DFT results

Q: What does GGA-PBE give for As substituting for S in AgInSSe [R3m] (1 in 7) (remark: doubtful: it includes the strain energy of another functional's geometry)?
A: The substitution energy E_sub is 1.32 eV.

Task: estimate the r²SCAN result for a substitutional P impurity at the As site (site 4 of 4) in ordered In0.75Ga0.25As [R3m] (1 in 16).
Answer: substitution energy E_sub -0.02 eV

Task: estimate the GGA-PBEsol result for Ni substituting for In in ZnInAlO4 [Imma] (1 in 4) (remark: doubtful: the cell isn't fully relaxed).
Answer: substitution energy E_sub 1.68 eV

Task: estimate the PET-OMat-S (machine-learned potential) result for Se substituting for Cl in RbCl [R-3m] (under +1% of biaxial strain in the (111) plane, 1 in 16).
Answer: substitution energy E_sub 3.15 eV

Q: What does MACE-MPA-0 (machine-learned potential) give for a substitutional Zr impurity at the In site in ScInAlN3 [P3m1] (1 in 4)?
A: The substitution energy E_sub is -3.87 eV.

Q: What does MS2 give for N substituting for C (site 4 of 4) in SnSi5C6 [R3] (1 in 12) (remark: doubtful: it includes the strain energy of another functional's geometry)?
A: The substitution energy E_sub is 0.91 eV.

Task: estimate the GGA-PBEsol result for a substitutional Ga impurity at the In site in Y3InN4 [I4/mmm] (1 in 4).
Answer: substitution energy E_sub 0.21 eV

Q: What does GGA-PBEsol give for a substitutional F impurity at the O site (next to 1 Pt and 2 Ru) in RuPtO4 [Cmmm] (1 in 16)?
A: The substitution energy E_sub is 0.01 eV.

Q: What does DFT-LDA give for a substitutional Bi impurity at the Te site (site 2 of 4) in PbSn4SeTe4 [Fmm2] (1 in 12) (remark: doubtful: it includes the strain energy of another functional's geometry)?
A: The substitution energy E_sub is 1.17 eV.

Task: estimate the DFT-LDA result for a substitutional As impurity at the Se site (site 1 of 2) in ordered MoSSe0.5Te0.5 [P3m1] (1 in 6) (remark: doubtful: it includes the strain energy of another functional's geometry).
Answer: substitution energy E_sub 1.21 eV

Task: estimate the revTPSS result for Sn substituting for Cr in CrH2 [Fm-3m] (1 in 8) (remark: not the ground state; doubtful: it includes the strain energy of another functional's geometry).
Answer: substitution energy E_sub 1.09 eV

Q: What does GGA-PBEsol give for a substitutional Zn impurity at the Al site in C15 CaAl2 [Fd-3m] (1 in 16) (remark: doubtful: it includes the strain energy of another functional's geometry)?
A: The substitution energy E_sub is 0.25 eV.